DFT results

| compound | space group | method | remark | hole mass (harmonic mean over directions) [m_e] |
|---|---|---|---|---|
| ZnCsP | P6$_3$/mmc | r²SCAN | - | 0.221 |
| LuScSe2BrCl | Pmm2 | r²SCAN | doubtful | 0.611 |
| BiMgKBr$_6$ | P312 | r²SCAN | doubtful | 4.387 |
| Na$_2$KCsSe$_2$ | P4mm | mBJ | - | 1.686 |
| AgCs$_5$O$_2$Te | P4/mmm | r²SCAN | doubtful | 1.774 |
| RbClF$_2$ | C2/m | PBEsol | doubtful | 4.061 |
| KClF$_2$ | P6$_3$/mmc | mBJ | doubtful | 6.438 |
| TaSe$_2$H | R3m | r²SCAN+D3(BJ) | - | 0.953 |